Computed values

With r2SCAN+U, we obtain for SrV3O7 [Pmmn] a max. atomic moment of 0.71 μB, a μ_0M of 0.00 T and a magnetic energy difference ΔE = E_other − E_FM (lowest-energy other order) of -3 meV per magnetic atom.
With r²SCAN, we obtain for SmVSb3 [Pbcm] (remark: 4f moments left out) a max. atomic moment of 2.04 μB, a μ_0M of 0.00 T, a modulus of the electron spin polarization P(E_F) of 0.00 % and a magnetic energy difference ΔE = E_other − E_FM (lowest-energy other order) of -92 meV per magnetic atom.
With r²SCAN, we obtain for MnCo3Ga4 [I4/mmm] a max. atomic moment of 2.90 μB, a μ_0M of 0.00 T, a modulus of the electron spin polarization P(E_F) of 0.00 % and a magnetic energy difference ΔE = E_other − E_FM (lowest-energy other order) of -35 meV per magnetic atom.
With r²SCAN, we obtain for CoNi4 [I4/mmm] a max. atomic moment of 2.00 μB, a μ_0M of 1.07 T, a modulus of the electron spin polarization P(E_F) of 73 % and a magnetic energy difference ΔE = E_other − E_FM (lowest-energy other order) of 39 meV per magnetic atom. Measurements on Ni0.8Co0.2 (alloy, fcc, Fm-3m) find a saturation magnetisation of 0.91 T.
With r²SCAN, we obtain for TlCr3S5 [C2/m] (remark: the magnetic order is undecided) a max. atomic moment of 2.75 μB, a μ_0M of 0.00 T and a magnetic energy difference ΔE = E_other − E_FM (lowest-energy other order) of -14 meV per magnetic atom.
With r²SCAN, we obtain for HfMnNi4 [F-43m] a max. atomic moment of 3.92 μB, a μ_0M of 0.76 T, a modulus of the electron spin polarization P(E_F) of 53 % and a magnetic energy difference ΔE = E_other − E_FM (lowest-energy other order) of 88 meV per magnetic atom.
With r²SCAN, we obtain for Fe4CoAl [P3m1] a max. atomic moment of 2.86 μB, a μ_0M of 1.97 T, a modulus of the electron spin polarization P(E_F) of 49 % and a magnetic energy difference ΔE = E_other − E_FM (lowest-energy other order) of 85 meV per magnetic atom.
Calculations on Dy5Co19P12 [P-62m] with r²SCAN (remark: 4f moments left out) yield a max. atomic moment of 1.43 μB, a μ_0M of 0.24 T, a modulus of the electron spin polarization P(E_F) of 75 % and a magnetic energy difference ΔE = E_other − E_FM (lowest-energy other order) of 8 meV per magnetic atom.
Calculations on Mn6ZnGaN2 [Fm-3m] with r²SCAN (remark: the magnetic order is undecided) yield a max. atomic moment of 2.93 μB, a μ_0M of 0.00 T, a modulus of the electron spin polarization P(E_F) of 0.00 % and a magnetic energy difference ΔE = E_other − E_FM (lowest-energy other order) of -47 meV per magnetic atom.
Calculations on TaCr [Pm-3m] with r²SCAN (remark: the magnetic order is undecided) yield a max. atomic moment of 1.12 μB, a μ_0M of 0.32 T, a modulus of the electron spin polarization P(E_F) of 69 % and a magnetic energy difference ΔE = E_other − E_FM (lowest-energy other order) of 0.9 meV per magnetic atom.
Calculations on Mn3(AsO4)2 [P21/c] with r2SCAN+U yield a max. atomic moment of 4.28 μB, a μ_0M of 0.00 T and a magnetic energy difference ΔE = E_other − E_FM (lowest-energy other order) of -15 meV per magnetic atom.
Calculations on In3VO6 [Ia-3] with r2SCAN+U yield a max. atomic moment of 1.59 μB, a μ_0M of 0.00 T and a magnetic energy difference ΔE = E_other − E_FM (lowest-energy other order) of -2 meV per magnetic atom.